First-principles data

* 2H-Se2W, iron at the tungsten position (Fe_{W}), 1 out of 8: r2SCAN+rVV10 calculated ε(lowest unoccupied) − ε(highest occupied) 0.000 eV
* Y5NiAu4 (P4/mmm), (101) surface, 10.3 Å film: PET-OMat-S (machine-learned potential) specific surface energy 1.01 J/m2
* Ga2AlBAs4 (Cm), (010) surface, 7.7 Å film: PET-OMat-S (machine-learned potential) specific surface energy 0.53 J/m2
* GaRu3Ti2 (P-3m1), germanium at the gallium position (Ge_{Ga}), 1 out of 6: PBEsol substitution energy -0.35 eV
* CsI6MnRb (F-43m): PET-OMat-S (machine-learned potential) isotropic shear modulus μ (Hill approximation) 5.73 GPa, Hill Young's modulus EH 14.64 GPa, max. Γ phonon freq. (computed cell) 203.4 1/cm, excess enthalpy over a mechanical mixture of Fm-3m Rb2MnI6 and Fm-3m Cs2MnI6 0.860 meV/atom, Poisson's ratio from the Hill-averaged bulk and shear moduli 0.277
* AgLaZn2 (Fm-3m): r2SCAN+SOC mean density of states in a window of roughly ±0.2 eV centred on EF 0.381 states/eV per atom, avg. Fermi velocity vF 4.769 10⁵ m/s
* NbSnZr (100) surface (I4/mmm), 8.0-Å-thick slab: HSE06 E_vac − EF 4.13 eV
* CaZnOS (P63mc), (11-20) surface, 3.7 Å film: r²SCAN specific surface energy 0.74 J/m2
* Rh7W (Fm-3m), neutral boron interstitial defect (B_{i}), periodic cell with 32 atoms: HSE03 mean density of states in a window of roughly ±0.4 eV centred on EF 0.786 states/eV per atom
* GeMnO5Y (P-1), indium at the germanium position (In_{Ge}), 1 out of 4: PBEsol calculated ε(lowest unoccupied) − ε(highest occupied) 0.238 eV
* I2S2Zr (C2/m), neutral iodine-on-sulfur antisite defect (I_{S}) (site 1 of 2), periodic cell with 30 atoms: HLE16 calculated largest energy gap near the Fermi level 1.048 eV, calculated ε(lowest unoccupied) − ε(highest occupied) 1.048 eV
* CoFeTaTi (F-43m): r²SCAN cell volume per atom 13.8 Å3/atom